Within RPBE//r²SCAN+rVV10, the ligand transfer Cl* + Hhfac → hfac* + HCl, which hands hfac to a top Ga atom (originally bonded to 3 N and 2 Cl) on GaN(0001) with three Cl for every four top Ga atoms (1.05 nm² slab cell) (remark: r2SCAN+rVV10 missed its lab check on barriers; a higher saddle may lie on the way; a lower path may exist; includes a rearrangement after desorption; the polar slab has an unscreened field) is found to have an overall activation barrier including product desorption (maximum energy increase from any state to a subsequent one) of 3.43 eV.